When the reaction NH* + O* → OH* + N* on Al/Cu-terminated θ-CuAl2(101) is calculated with harmonic transition-state theory on RPBE//rev-vdW-DF2, the log10 of the site-normalized forward rate constant in s⁻¹ at unit coverages, 200 °C is 0.5, the log10 of the site-normalized forward rate constant in s⁻¹ at unit coverages, 300 °C is 2.7 and the log10 of the site-normalized forward rate constant in s⁻¹ at unit coverages, 400 °C is 4.3. When the ligand transfer F* + AlCl(CH3)2 → Cl* + AlF(CH3)2, which hands Cl to a top Sc atom (originally bonded to 5 F; already with 1 Cl in place of as many F) on fivefold-coordinated site on ScF$_{3}$(100) (1.62 nm² cell) is calculated with r2SCAN+rVV10 (remark: not checked against measurements; other bonds change too), the E(separated products) − E(most strongly bound state found) is 2.64 eV. When magnesium at the aluminum position complexed with yttrium at the aluminum position in corundum (alumina) (charge +1, spin 1, about C1 symmetry, nucleus: Al with 6 O at 1.80 to 2.13 Å, 2.13 Å from the atom with the most spin) is calculated with HSE06 (remark: the isotropic part lacks core polarization), the isotropic component of the aluminum-27 hyperfine interaction is -12.3 MHz and the ²⁷Al anisotropic hyperfine constant b (A∥ = a + 2b) is -0.24 MHz. When substitutional Sb on the As site at the Ga core of the Lomer edge dislocation in gallium arsenide [F$\bar{4}$3m] (Burgers vector 1/2⟨110⟩, line along ⟨110⟩, glide plane (001), core structure: 5/7 ring, one defect per 16.0 Å of line) is calculated with r2SCAN (remark: the crystal between the cell's cores is strongly sheared), the Sb nearest-neighbour distance at the dislocation core (q = 0) is 2.67 angstrom, the Loewdin partial charge of the antimony atom at the dislocation core, for overall defect charge 0 is 0.18 e, the lowest-energy site to core center distance (q = 0) is 2.6 angstrom and the excess Voronoi cell volume in the defect-free core at its preferred segregation site (charge state 0) is 23.7 %. We ran r2SCAN+rVV10 on a gain peak (mostly the bend of OH bonded to Mo) in the infrared difference spectrum (after less before, reacting groups only, field normal to the surface, 20 cm-1 line width) of the step O-MoO2Cl* + H2O → O-MoO2(OH)* + HCl (earlier: MoO2Cl2 binds at O-H and loses Cl as HCl) on amorphous InGaZnO4 with 6.9 OH per nm² (1.2 nm² cell) (remark: such values missed their lab check in r2SCAN+rVV10; one small patch, and a learned potential made the glass; the product may have lower forms) and found that its harmonic frequency ω is 1149 cm⁻¹. When technetium at the zirconium position in monoclinic zirconia (net spin 1 μB at charge -2 and 2 μB at charge -3) is calculated with HSE06 (remark: the spin is unsure; a lower electronic state was found; one charge is never the lowest (negative U); one vibration describes it poorly; such values missed their lab check), the Huang–Rhys factor for lattice relaxation after the charge-state change -3 → -2, evaluated in charge state -2 is 64, the effective vibrational quantum ħΩ at charge -2 along the generalized coordinate Q between charge states -2 and -3 is 25 meV and the effective vibrational quantum ħΩ at charge -3 along the generalized coordinate Q between charge states -2 and -3 is 26 meV. We ran LAK on r2SCAN geometries on an O atom (bonded to 1 Ga and 2 Zn; 1.95 Å from the defect) at an O vacancy (charge +2; the missing O was bonded to 1 Ga and 3 Zn; nearest metals Zn at 1.7 Å, Ga at 2.3 Å, Ga at 2.6 Å, Zn at 2.8 Å and Zn at 2.8 Å) in amorphous indium gallium zinc oxide with an atomic ratio of In:Ga:Zn = 1:3:6 (remark: such values missed their lab check; a learned potential made the glass; includes a lasting rearrangement of the glass) and found that its nuclear quadrupole coupling constant C_Q of ¹⁷O is 4.53 MHz. We ran PBE0-D3(BJ)//ωB97X-D3(BJ) on the gas-phase ion-pair formation e⁻ + Hf(NMe2)3(SMe) → Hf(NMe2)3⁺ + SMe⁻ + e⁻ (remark: not checked against measurements) and found that its reaction threshold energy from thermochemistry at 0 K is 7.56 eV. We ran HSE06 on calcium at the gallium position complexed with scandium at the gallium position in hexagonal gallium nitride (charge 0, spin 1/2, about C1 symmetry, nucleus: Sc with 4 N at 2.01 to 2.08 Å, part of the defect, 4.9 Å from the atom with the most spin) (remark: not checked against measurements) and found that its e²qQ/h of ⁴⁵Sc is 8.92 MHz and its EFG asymmetry (V$_{xx}$ − V$_{yy}$)/V$_{zz}$ is 0.78. When Sc on Al's site next to Zr on Al's site in wurtzite AlN [P63mc] (charge -1, spin 1, about Cs symmetry, nucleus: Zr with 5 N at 2.09 to 2.71 Å, part of the defect and with the most spin) is calculated with PBEsol on HSE06 geometries (remark: hardly checked against measurements for such a metal; much of the isotropic part may be the PAW potential's error; the isotropic part is numerically unsure by about 3 MHz; the orbital term is left out, and may be large; the isotropic part lacks core polarization), the ⁹¹Zr Fermi contact term A$_{iso}$ is 14.9 MHz. We ran LAK on r2SCAN geometries on a Zn atom (bonded to 4 O; 2.36 Å from the defect) at interstitial H (charge -1; as a hydroxyl; nearest metals Zn at 2.4 Å, In at 2.7 Å, In at 3.1 Å, Ga at 3.1 Å and Ga at 3.2 Å) in amorphous indium gallium zinc oxide with an atomic ratio of In:Ga:Zn = 4:1:1 (remark: such values missed their lab check; a learned potential made the glass; it may ionize in a larger cell; metals trap two of the electrons, and in HSE06 such forms are almost never as stable as charge +1; includes a lasting rearrangement of the glass; the sign means little, as η is near 1) and found that its ⁶⁷Zn quadrupolar coupling constant C_Q is -9.7 MHz. When polar orthorhombic (Pca21) HfO2 with Gd on 6.25% of the cation sites and compensating vacancies on 1.56% of the O sites ((001) film at +2% biaxial strain, one quasi-random Hf30Gd2O63 cell, uniform polarization reversal with oxygen crossing the cation planes, through Pbcm) is calculated with r2SCAN (remark: not checked against measurements), the energy barrier for polarization reversal is 182.9 meV per formula unit, the energy of the switched state referenced to the as-built state, dopants staying on the same sites is 5.0 meV per formula unit and the P$_{s}$ along c (ΔP/2) is 72.0 μC cm⁻². When O_i near the a-Al$_{2}$O$_{3}$/a-SiO$_{2}$ interface (5.5 Å into the amorphous Al2O3 from interface 2, bonded to 1 O at charge +2, bonded to 2 Al at charge -2) is calculated with TASK (remark: one site in one model; a metastable level in HSE06; the defect moves or rebonds away from this site; not converged with the cell's size; its depth differs with its charge; the same calculation in HSE06 missed its lab check), the E(-1/-2) − E$_{V}$, with E$_{V}$ of amorphous Al$_{2}$O$_{3}$ is 1.00 eV. We ran r2SCAN molecular dynamics on one impact of a neutral 50 eV Ar atom on clean (110)-oriented molybdenum surface (incident at 55° from the normal, on a line that passes 1.28 Å from Mo at the top and 1.59 Å from Mo at the top, slab at 0 K, depths below the host's highest atom, negative above it) (remark: one trajectory, not a mean) and found that its projectile depth at 26 fs is -1.96 angstrom, its projectile depth at 30.4 fs is -1.62 angstrom, its projectile depth at 33.3 fs is -1.48 angstrom, its projectile depth at 44.8 fs is -1.46 angstrom, its projectile depth at 63.6 fs is -2.11 angstrom and its projectile depth at 86.5 fs is -3.29 angstrom. When the band of the skeletal bend at C bonded to O and Ru (mixed with the skeletal bend at Ru bonded to three Al and six C; symmetric Ru-C stretch of C bonded to O and Ru; the 2nd highest in wavenumber of 3 such; 2 modes per cell) at the reacting site after the step Ru(dmbd)(CO)3 → Ru(dmbd)(CO)2* + CO* (dmbd = 2,3-dimethylbutadiene) on Al(111) with no preadsorbed species (1.1 nm² cell) is calculated with rev-vdW-DF2 (remark: such values missed their lab check in r2SCAN+rVV10; the product may have lower forms), the intensity-weighted average harmonic wavenumber is 440 cm⁻¹. We ran DD-r2SCAN on Al on Si's site next to As on Si's site in alpha-quartz SiO2 [P3221] (net spin 1 μB at charge -1 and 0 μB at charge -2) (remark: one charge is never the lowest (negative U); the pair isn't bound at some charges) and found that its generalized coordinate change ΔQ, charge states -1/-2 is 3.02 amu^½ Å and its max. atomic displacement, -1/-2 is 0.27 angstrom. When the aqueous equilibrium [Cu(C2H3O2)2]⁻ + C2H3O2⁻ ⇌ [Cu(C2H3O2)3]²⁻ (ligand, in any protonation state: acetate) is calculated with LC-ωPBE-D3(BJ)/SMD//B3LYP-D4 with no outer waters (remark: the same calculation in ωB97M-V/SMD missed its lab check; the method's mean absolute error on like measurements is 10.4 log units), the lg K for complex formation at 25 °C is -5.5. When a free-standing (010) film of 6 cation layers cut from monoclinic (P21/c) Hf0.5Zr0.5O2 (Hf and Zr in alternate planes, with 1 × (3 O replaced by 2 N) on each face per 27 Å² cell) is calculated with r2SCAN+rVV10 (remark: not checked against measurements), the distance between cation planes 1 and 2, counting from the side with the higher vacuum potential is 2.158 angstrom. We ran LAK on r2SCAN geometries on an In atom (neighbours O at 2.06, 2.07, 2.10, 2.15 and 2.34 Å; nearest metal Ga at 2.97 Å; 4.13 Å from the defect) at an O vacancy with one H 3.1 Å away (charge 0; as H on metal; the missing O was bonded to 1 In, 1 Ga and 2 Zn; the metals nearest to the vacant site are Zn at 1.9 Å, In at 2.2 Å, In at 2.4 Å, Ga at 2.7 Å and Ga at 3.4 Å) in amorphous indium gallium zinc oxide with an atomic ratio of In:Ga:Zn = 4:2:3 (remark: a learned potential made the glass; it may ionize in a larger cell; this form is never the stable one in HSE06) and found that its s-orbital spin population in the atom's PAW sphere is 0.004 electrons, its p-orbital spin population in the atom's PAW sphere is 0.002 electrons and its on-site d spin population (PAW sphere) is 0.001 electrons. When the reaction [Mo(H$_{2}$O)$_{6}$]³⁺ + SO$_{4}$²⁻ ⇌ [Mo(SO$_{4}$)(H$_{2}$O)$_{5}$]⁺ + H$_{2}$O in aqueous solution (ligand, in any protonation state: sulfate) is calculated with PBE0-D3(BJ)/SMD//B3LYP-D4 with no outer waters (remark: the same calculation in ωB97M-V/SMD missed its lab check; the method's mean absolute error on like measurements is 10.0 log units), the lg K for complex formation at 25 °C is 18.7. We ran r2SCAN ΔSCF on r2SCAN+rVV10 geometries on a Ga atom (in C2H6GaO; bonded to O and C, and to 2 O of the surface) of the adsorbed product of the step O-GaEt2* + H2O → O-GaEt(OH)* + C2H6 (earlier: GaEt3 binds at O-H and loses Et as C2H6) on OH-terminated bixbyite In$_{2}$O$_{3}$(111) with a bridging OH density of 3.4 nm⁻² (coverage 0.56 per nm²) (remark: its lab check passed, but had no case like this; its calibration, in a metal, may not carry over; the product may have lower forms) and found that its Ga 2p3/2 binding energy (referenced to the vacuum level of the adsorbate-free surface, calibrated to one measured line) is 1121.46 eV. We ran r2SCAN with a full core hole on a hydroxyl's O at interstitial H (charge +1) in amorphous In-Ga-Zn oxide (In:Ga:Zn = 10:1:1) (remark: such values missed their lab check; a learned potential made the glass; some sites aren't minima in HSE06; some sites include a lasting rearrangement of the glass) and found that its site-averaged O K-edge XANES onset energy (28 sites, 0.25 Mb cross-section criterion, 1 eV broadening, energy scale aligned with the measured ZnO peak) is 533.27 eV, its min E$_{onset}$ of the O K edge (28 sites, σ$_{abs}$ = 0.25 Mb, broadening 1 eV, aligned to exp. ZnO peak) is 532.49 eV, its highest O K-edge XAS onset energy among 28 sites (at a cross section of 0.25 Mb, broadened by 1 eV, aligned to the experimental ZnO peak) is 533.74 eV, its site-to-site variation in the oxygen K-edge onset (1σ, 28 sites) is 0.32 eV, its photon energy at which the O K-edge absorption cross-section rises to 0.25 Mb (mean of the 6 sites where the absorber is bonded to 2 In, 1 eV broadening, calibrated on the experimental ZnO peak) is 533.11 eV and its ⟨E$_{onset}$⟩ of O K-edge XAS over the 7 sites bound to 2 In and 1 Zn (σ = 0.25 Mb, 1 eV smearing, energy scale set by the measured ZnO peak) is 533.41 eV. We ran ωB97X-D3(BJ) on the gas-phase abstraction Ni(EtCp)2 + CH3 → Ni(cyclo[C(CH2CH2)CHCHCHCH])(EtCp) + CH4 (remark: spin-contaminated) and found that its entropy change from separated reactants to the transition state on the doublet potential energy surface at 298 K and 1 bar is -148.8 J/(mol K) and its ZPE contribution to ΔH‡ relative to the separated reactants on the doublet surface is -3.3 kJ mol⁻¹. We ran r2SCAN on an In atom (bonded to 6 O; to 5 O without the defect; 3.15 Å from the defect) at interstitial H (charge -1; as H on metal; nearest metals Ga at 1.6 Å, Zn at 1.9 Å, Zn at 3.1 Å, In at 3.2 Å and In at 3.3 Å) in amorphous indium gallium zinc oxide with an atomic ratio of In:Ga:Zn = 2:1:3 (remark: not checked against measurements; a learned potential made the glass; usually not the lowest form at this charge; includes a lasting rearrangement of the glass; without the cell's charged background, about 0.2 eV higher per unit of positive charge; with the core hole its sign may differ) and found that its initial-state In 1s binding energy relative to the average for indium in the defect-free film is -0.32 eV and its In 1s binding energy shift in the initial-state approximation, relative to the same atom without the defect is -0.39 eV.